Within r2SCAN, a (001) thin film of AuPd3Sn (thickness: approx. 9 Å, indexing: ordered cell) is found to have a work function of 4.93 eV. Within PBEsol, the (110) HgTm surface (space group Pm-3m) (10.4 Å thick film) is found to have a work function of 3.44 eV. Within r2SCAN, the (100) surface of Sc4FeRh3 (space group I4/mmm) (8.9 Å film) (remark: doubtful) is found to have a work function of 3.98 eV. the (100) BaBiSbZn surface (space group I4/mmm) (11.3 Å thick film) was studied in SG4, where its work function equals 3.62 eV. Within r2SCAN, the (010) PtSeTe surface (space group C2/m) (4.0 Å thick film) is found to have a work function of 4.29 eV. Within HSE03, the (10-10) surface of Ti4Ru (space group R-3m) (8.9 Å film) is found to have a work function of 3.39 eV. The (001) surface of SmVO3 (space group Pnma) (8.1 Å film) was studied in PBEsol, where its work function equals 3.67 eV. the (100) As2PdZr surface (space group P4/nmm) (3.9 Å thick film) was studied in r2SCAN+D3(BJ), where its work function equals 4.41 eV. Within r2SCAN, the (10-11) surface of HfCo6Si6 (space group P6/mmm) (11.0 Å film) is found to have a work function of 5.04 eV. Within rMS-RPBEl, the (001) AuHf surface (space group P4/nmm) (12.5 Å thick film) is found to have a work function of 3.91 eV. Within r2SCAN, the (010) C54 titanium digermanide surface (10.7 Å thick film) is found to have a work function of 4.68 eV. Within vdW-DF3-opt1, the (100) AlCoLa surface (space group Pbcm) (5.6 Å thick film) is found to have a work function of 2.39 eV.